| compound | space group | theory | energy of Mn²⁺'s emission from r2SCAN+U [eV] |
|---|---|---|---|
| magnesium zinc oxide (Mg4ZnO5) | C2/m | r2SCAN+U, scaled to measurement | 1.69 |
| MgSrBaTeO6 | F-43m | r2SCAN+U, scaled to measurement | 2.14 |
| clinopyroxene ZnCaGe2O6 | C2/c | r2SCAN+U, scaled to measurement | 1.84 |
| zinc beryllium sulfide (ZnBe2S3) | Cc | r2SCAN+U, scaled to measurement | 2.10 |
| Ba2CaPt3O6 | Fmmm | r2SCAN+U, scaled to measurement | 1.84 |
| MgZrO3 | R32 | r2SCAN+U, scaled to measurement | 1.79 |
| AgCd2GaS4 | Pmn21 | r2SCAN+U, scaled to measurement | 2.28 |
| post-perovskite PtCaO3 | - | r2SCAN+U, scaled to measurement | 2.08 |
| MgSO3 (magnesium sulphite) | R-3 | r2SCAN+U, scaled to measurement | 1.88 |
| barium magnesium tantalum oxide (Ba4MgTa10O30) | Imm2 | r2SCAN+U, scaled to measurement | 2.01 |
| TiAl2Ca3Si3O13F2 | P-1 | r2SCAN+U, scaled to measurement | 1.96 |
| calcium indium chloride (Ca3In2Cl8) | C2/m | r2SCAN+U, scaled to measurement | 1.95 |
| barium strontium tantalum oxide (Ba3SrTa2O9) | P6_3/mmc | r2SCAN+U, scaled to measurement | 2.07 |
| Zn4CdSe4S | Imm2 | r2SCAN+U, scaled to measurement | 2.26 |
| calcium indium bromide (Ca3In2Br8) | R-3m | r2SCAN+U, scaled to measurement | 2.01 |
| Mg2SCl2 | P-3m1 | r2SCAN+U, scaled to measurement | 1.87 |
| magnesium cadmium tungsten oxide (Mg2CdWO6) | R3 | r2SCAN+U, scaled to measurement | 1.65 |
| barium magnesium oxide (BaMg2O3) | Cmc2_1 | r2SCAN+U, scaled to measurement | 2.32 |
| Cd2SiS4 | I-42m | r2SCAN+U, scaled to measurement | 1.90 |
| ZnKAsO4 | I-4 | r2SCAN+U, scaled to measurement | 2.16 |
| ZnSO4 | I-4 | r2SCAN+U, scaled to measurement | 2.21 |
| magnesium cadmium selenide (MgCdSe2) | P-4m2 | r2SCAN+U, scaled to measurement | 2.21 |
| lanthanum zinc platinum oxide (La2ZnPtO6) | P2_1/c | r2SCAN+U, scaled to measurement | 1.68 |
| CaSiF6 (calcium silicofluoride) | R-3 | r2SCAN+U, scaled to measurement | 2.38 |
| Ca3Al3TaSi2O14 (calcium tantalum aluminum silicate) | P321 | r2SCAN+U, scaled to measurement | 2.02 |
| CaHfB2O6 | R-3 | r2SCAN+U, scaled to measurement | 2.28 |
| Rb2Zn3F8 | C2/m | r2SCAN+U, scaled to measurement | 1.99 |
| CdKAsO4 | R-3 | r2SCAN+U, scaled to measurement | 1.97 |
| calcium tin fluoride (CaSnF6) | R-3 | r2SCAN+U, scaled to measurement | 2.27 |
| CaGa2O4 (monocalcium gallate) | Fd-3m | r2SCAN+U, scaled to measurement | 2.42 |
| BiMg2O6P | Cmcm | r2SCAN+U, scaled to measurement | 1.65 |
| silver zinc indium sulfide (AgZn2InS4) | I-42m | r2SCAN+U, scaled to measurement | 2.05 |